Computed values

adsorbate-free Mo (110) facet, surface Mo atom (bonded to 10 Mo, and to I of the adsorbate; 0.1 Å above the adsorbate-free surface's top heavy atom; one of 3 alike) beside intact adsorbed EtI, adsorbed at an areal density of 0.89/nm²
functional: PBEsol ΔSCF on r²SCAN+rVV10 geometries
remark: its lab check passed, but had no case like this; at best metastable, as a reacted form is lower
core-level Mo 3d5/2 binding energy (from the Fermi level, calibrated to one measured line): 227.71 eV
core-level Mo 3d5/2 binding-energy shift (relative to the substrate's own line): -0.18 eV